DFT results

We ran HSE06-D3(BJ)//r²SCAN+rVV10 on Ge2H6 adsorbed on model SiOCH: methylated a-SiO<sub>2</sub>, 2.8 Si-CH<sub>3</sub> nm⁻², 1.4 OH nm⁻² (1.45 nm² cell) (remark: not checked against measurements; one patch of a glass that a learned potential made; the slab may have a lower form) and found that its molecular ΔE<sub>ads</sub> (negative for binding) is -0.60 eV.

We ran rev-vdW-DF2//r²SCAN+rVV10 on bis(ethylcyclopentadienyl)ruthenium adsorbed on a full inhibitor layer of N,N-dimethylaniline (bound by PhNMe2 → C8H10N* + ½ H2; 1.9 per nm²) on bare Ru(0001) surface (1.57 nm² cell) (remark: not checked against measurements) and found that its molecular ΔE<sub>ads</sub> (negative for binding) is -0.73 eV.

We ran rev-vdW-DF2//r²SCAN+rVV10 on H2 adsorbed on a full inhibitor layer of hexafluoroacetylacetone (enol) (bound by Hhfac + NH2* → C5HO2F6* + NH3; 1.7 per nm²) on amorphous Si<sub>3</sub>N<sub>4</sub> with surface densities of 4.3 NH<sub>2</sub> and 4.3 NH per nm² (1.16 nm² cell) (remark: r2SCAN+rVV10 missed its lab check on layers' densities and losses; one patch of a glass that a learned potential made; the slab has a lower form) and found that its molecular ΔE<sub>ads</sub> (negative for binding) is -0.06 eV.

When bis(ethylcyclopentadienyl)ruthenium adsorbed on a full inhibitor layer of butylphosphonic acid (bound by BuPO3H2 → PC4H10O3* + ½ H2; 5.6 per nm²) on pristine TiN(100) (1.78 nm² cell) is calculated with r²SCAN+rVV10 (remark: not checked against measurements; its electronic state is in doubt), the molecular ΔE<sub>ads</sub> (negative for binding) is -0.46 eV.

When tetrakis(dimethylamido)hafnium adsorbed on a full inhibitor layer of p-toluidine (bound by toluidine → C7H8N* + ½ H2; 2.0 per nm²) on bare W(110) surface (1.48 nm² cell) is calculated with optB88-vdW//r²SCAN+rVV10 (remark: not checked against measurements), the molecular ΔE<sub>ads</sub> (negative for binding) is -1.12 eV.

When MoCl5 adsorbed on a full inhibitor layer of butanoic acid (bound by nPrCOOH → C4H7O* + O* + ½ H2; 3.9 per nm²) on bare Mo(110) (1.54 nm² cell) is calculated with r²SCAN+rVV10 (remark: not checked against measurements; the adsorbed precursor is ionized, so this holds only at about one per cell), the molecular ΔE<sub>ads</sub> (negative for binding) is -1.31 eV.

When methoxo(methyl)bis(methylcyclopentadienyl)hafnium adsorbed on a full inhibitor layer of pyridine (bound by pyridine → C5H4N* + ½ H2; 4.7 per nm²) on bare Cu(111) (1.48 nm² cell) is calculated with r²SCAN+rVV10 (remark: not checked against measurements), the molecular ΔE<sub>ads</sub> (negative for binding) is -0.71 eV.

When Mo(CO)6 adsorbed on a full inhibitor layer of bis(dimethylamino)dimethylsilane (bound by SiMe2(NMe2)2 + H* → SiC4H12N* + C2H7N; 1.8 per nm²) on OH-terminated amorphous Al<sub>2</sub>O<sub>3</sub> (7.2 OH nm⁻²) (1.11 nm² cell) is calculated with r²SCAN+rVV10 (remark: not checked against measurements; one patch of a glass that a learned potential made; the slab has a lower form), the molecular ΔE<sub>ads</sub> (negative for binding) is -0.54 eV.